DFT results

[r²SCAN + SOC + a Boltzmann size-effect model] C14 YOs2 (space group P63/mmc), averaged over orientations, single crystal with fully diffuse surfaces (remark: not checked against measurements; its bulk resistivity comes from a calculation that missed its lab check; the phonons aren't converged; the lattice has imaginary phonons at 295 K in one or more functionals; the mean free path is too short for Boltzmann transport to be reliable): square-wire resistivity at 295 K (5 nm wide) = 161 μΩ cm, square-wire resistivity at 295 K (10 nm wide) = 147 μΩ cm, square-wire resistivity at 295 K (20 nm wide) = 140 μΩ cm, square-wire resistivity at 295 K (50 nm wide) = 136 μΩ cm